Calculated properties

the Cu vacancy on Al-terminated D513 Cu2Al3(0001), top atoms shifted to the lowest form found in the cut's own cell by DFT-PBEsol (remark: the same calculation in r2SCAN missed its lab check on pure metals' adatoms; its lowest form is Al vacancy plus Al on Cu's site; a lower path may exist; this form of the face wouldn't be stable in equilibrium) => E_m 1.48 eV, E_f + E_m, stoichiometric, 300 °C 2.21 eV, saddle-point energy relative to the unreconstructed defect 1.34 eV
Si₂W in No. 139, vacancy-assisted Al migration, substitutional on the Si site, paired with V_Si by PBEsol on r2SCAN geometries (remark: not checked against measurements; activation energies built on it missed their lab check) => barrier to migration parallel to the (001) plane 0.64 eV, upper limit on the migration energy for diffusion in all three dimensions 1.80 eV, highest saddle-point energy for solute jumps, relative to the most stable solute–vacancy pair 0.55 eV
TiC in Fm-3m, Ru migration by the vacancy mechanism, on C's site, paired with a vacancy of C by DFT-r2SCAN (remark: not checked against measurements; activation energies built on it missed their lab check) => activation energy for migration in three dimensions 2.64 eV, highest saddle-point energy for solute jumps, relative to the most stable solute–vacancy pair 2.64 eV
monoclinic HfO₂, O-vacancy-assisted migration of O-site S, path: the lowest for long-range travel within one plane, charge +2 by DFT-r2SCAN (remark: not checked against measurements) => diffusion barrier 2.50 eV
CuAl2 in I4/mcm, Si migration by the vacancy mechanism, on Al's site, paired with a vacancy of Al by PBEsol on r2SCAN geometries (remark: not checked against measurements; an upper bound; activation energies built on it missed their lab check) => activation energy for migration in three dimensions 0.92 eV, highest saddle-point energy for solute jumps, relative to the most stable solute–vacancy pair 0.80 eV
Ni surface vacancy on MnP-structured NiSi(010) with mixed Ni–Si termination, without surface reconstruction by DFT-PBEsol (remark: the same calculation in r2SCAN missed its lab check on pure metals' adatoms; its lowest form is Si vacancy plus Ni vacancy plus Si on Ni's site plus Ni adatom; a lower path may exist; a lower form of the defect may exist; this ideal face wouldn't be stable in equilibrium) => migration barrier along [100] 0.53 eV, Arrhenius activation energy for diffusion (formation + migration) in direction [100], stoichiometric material at 300 °C 0.88 eV, energy barrier for migration parallel to [100] from the lowest metastable minimum on the path 0.50 eV
Si₂Ti in No. 70, vacancy-assisted Ru migration, substitutional on the Ti site, paired with V_Ti, lattice parameters a < b < c by optB86b-vdW on r2SCAN geometries (remark: not checked against measurements; an upper bound; activation energies built on it missed their lab check) => migration energy along [011] 4.10 eV, upper limit on the migration energy for diffusion in all three dimensions 4.58 eV, highest saddle-point energy for solute jumps, relative to the most stable solute–vacancy pair 3.93 eV
monoclinic Ga₂O₃, interstitial Cl (Clᵢ) diffusion, path: the lowest for long-range travel along one line, charge +1 by DFT-HSE06 (remark: not checked against measurements) => diffusion barrier 0.32 eV
Si adatom on Ni-terminated δ-Ni2Si(100), without reconstruction, thermodynamically most stable termination by DFT-PBEsol (remark: the same calculation in r2SCAN missed its lab check on pure metals' adatoms) => migration barrier along [010] 0.93 eV, Arrhenius activation energy for diffusion (formation + migration) in direction [010], stoichiometric material at 300 °C 1.48 eV, migration barrier across [010] 0.78 eV, sum of formation and migration energies for diffusion across [010], stoichiometric composition at 300 °C 1.34 eV
Os in No. 194, vacancy-assisted Si migration, substitutional on the Os site, paired with V_Os by PBEsol on r2SCAN geometries (remark: not checked against measurements) => barrier to migration parallel to the (001) plane 2.66 eV, upper limit on the migration energy for diffusion in all three dimensions 2.71 eV, highest saddle-point energy for solute jumps, relative to the most stable solute–vacancy pair 0.46 eV, vacancy–solute binding energy, positive for attraction 0.52 eV
TiAlN2 in I41/amd, Ag migration by the interstitial mechanism, an ordered alloy by DFT-r2SCAN (remark: not checked against measurements) => activation energy for migration in three dimensions 1.38 eV, formation energy of the highest transition state for Ag migration, referenced to bulk Ag 13.45 eV
3C-CSi in No. 216, interstitial Fe (Feᵢ) diffusion, path: the lowest for long-range travel, charge 0 by DFT-PBEsol (remark: not checked against measurements) => diffusion barrier 2.98 eV, pressure derivative of the migration barrier, dE_m/dP 4.9 Å3, strain derivative of the migration barrier for biaxial strain in the (001) plane (tensile positive), minimum over orientations -120 meV/%, biaxial strain sensitivity of the activation energy for migration, (001) plane, tension positive, signed maximum over orientations -54 meV/%, minimum strain derivative of the migration barrier over orientations, uniaxial stress along [110] (tensile strain positive) -175 meV/%, (∂E_m/∂ε)_max over orientations, uniaxial stress along [110], tension positive 48 meV/%
Si-I, interstitial F (Fᵢ) diffusion, path: the lowest for long-range travel, charge -1 by DFT-HSE06 => diffusion barrier 0.63 eV
monoclinic O₂Zr in No. 14, interstitial Be (Beᵢ) diffusion, path: the lowest for long-range travel along one line, charge +2 by DFT-r2SCAN (remark: not checked against measurements) => diffusion barrier 0.57 eV, rate of change of the diffusion barrier with equibiaxial tensile strain in the (001) plane 13 meV/%, change in migration barrier per unit tensile strain, uniaxial stress along [100] -35 meV/%
V2AlC in P63/mmc, Si migration by the interstitial mechanism by DFT-r2SCAN (remark: not checked against measurements) => barrier to migration parallel to the (001) plane 0.38 eV, upper limit on the migration energy for diffusion in all three dimensions 5.32 eV, formation energy of the highest transition state for Si migration, referenced to bulk Si 3.48 eV
wurtzite AlN in No. 186, N-vacancy-assisted migration of N-site C, path: the lowest for long-range travel within one plane, charge +2 by DFT-PBEsol (remark: not checked against measurements) => diffusion barrier 3.13 eV
TaN in P-6m2, Al migration by the vacancy mechanism, on N's site, paired with a vacancy of N by RPBE on r2SCAN geometries (remark: not checked against measurements; an upper bound; activation energies built on it missed their lab check) => barrier to migration parallel to the (001) plane 3.68 eV, upper limit on the migration energy for diffusion in all three dimensions 5.19 eV, highest saddle-point energy for solute jumps, relative to the most stable solute–vacancy pair 1.21 eV
AlPd in No. 198, Al_Pd–V_Pd defect complex by DFT-PBEsol (remark: the same calculation in r2SCAN missed its lab check on diffusion in compounds) => diffusion barrier 2.16 eV, sum of defect formation energy and migration barrier, stoichiometric crystal at 300 °C 5.31 eV
B₂Ti in No. 191, interstitial W (Wᵢ) diffusion by DFT-r2SCAN (remark: not checked against measurements) => barrier to migration parallel to the (001) plane 1.67 eV, upper limit on the migration energy for diffusion in all three dimensions 2.43 eV, ΔE (true interstitial − most stable form, on a host atom's site) 0.98 eV, activation energy for migration as a true interstitial, with no stop on a host atom's site 0.69 eV
diffusion of the interstitial N along the Σ5 (310)[001] symmetric tilt grain boundary in L12 Al3Sc by DFT-r2SCAN (remark: not checked against measurements) => migration barrier along [001] 1.15 eV, migration barrier along [13̄0] 1.82 eV, lowest activation energy for migration along the boundary minus that in the bulk 0.09 eV, migration barrier in the easiest direction minus the bulk's, plus the segregation energy -1.09 eV
Al vacancy on the Al termination of I4/mmm-phase Al₄Ca(112), without reconstruction, thermodynamically most stable termination by RPBE (remark: the same calculation in r2SCAN missed its lab check on pure metals' adatoms; a lower path may exist) => migration barrier across [1̄10] 1.01 eV, sum of formation and migration energies for diffusion across [1̄10], stoichiometric composition at 300 °C 1.80 eV
the Os vacancy on Al-terminated CsCl-type OsAl(100), ideal cut, lowest-energy termination by DFT-PBEsol (remark: the same calculation in r2SCAN missed its lab check on pure metals' adatoms) => E_m 2.63 eV, E_f + E_m, stoichiometric, 300 °C 3.64 eV
NiAl in Pm-3m, Pt migration by the vacancy mechanism, on Ni's site, paired with a vacancy of Ni by PBEsol on r2SCAN geometries (remark: not checked against measurements; activation energies built on it missed their lab check) => activation energy for migration in three dimensions 2.93 eV, highest saddle-point energy for solute jumps, relative to the most stable solute–vacancy pair 2.93 eV
NNb in No. 187, interstitial Si (Siᵢ) diffusion by DFT-r2SCAN (remark: not checked against measurements) => barrier to migration parallel to the (001) plane 2.10 eV, upper limit on the migration energy for diffusion in all three dimensions 2.96 eV, formation energy of the highest transition state for Si migration, referenced to bulk Si 10.47 eV